Task: estimate the r2SCAN meta-GGA result for Sr<sub>3</sub>LiAs<sub>2</sub>H (space group Pnma).
Answer: ratio of bulk to shear moduli (K/G) 1.29, longitudinal sound velocity v<sub>L</sub> 4.54 km s⁻¹, transverse acoustic velocity 2.80 km s⁻¹, Debye-averaged speed of sound 3.09 km s⁻¹, T<sub>Debye</sub> 318 K and minimum lattice thermal conductivity 0.67 W/m-K

Task: estimate the r2SCAN+rVV10 result for C<sub>16</sub>H<sub>12</sub>N<sub>2</sub> (space group P2<sub>1</sub>/c).
Answer: m<sub>e</sub>* along a 1.9 m_e, effective mass of electrons along the crystallographic b axis 3.8 m_e and effective electron mass along c* 10 m_e